Crystal; System; Theory; Remark; Distance of the departing oxygen atom from the attacked silicon atom [Å]; Internuclear distance r between the attacked silicon and the bromine of the attacking molecule [Å]; Internuclear distance r from the transferred H to the Br of the attacking molecule [Å]; O(leaving)–H(transferred) distance [Å]
porous OSG (SiCOH) with CH3/Si = 2/3 (Si27C18O45H54 cell); reaction Si-O + HBr → Si-Br + H-O of one molecule with one Si-O bond, TS, one site selected for a low TS, site geometry: d(Si–O) = 1.64 Å, ∠Si–O–Si = 128°, neighbors: 3 O + 1 C (attacked Si), 2 Si (leaving O); r²SCAN+rVV10; the glass is a bond-switching model; 1.89; 2.70; 2.07; 1.01